Within HSE06 hybrid DFT, Zr4Zn2In5 (space group P2/m) is found to have an electronic density of states near the Fermi level (within about 0.4 eV) of 0.296 states/eV per atom.

The (11-20) surface of CaMgCu2P2 (space group P-3m1) (5.9 Å film) was studied in r2SCAN meta-GGA, where its mean nearest-neighbour distance equals 2.468 Å, its film thickness t from the outermost nuclear positions equals 4.249 Å and its shortest interatomic distance d_min equals 2.318 Å.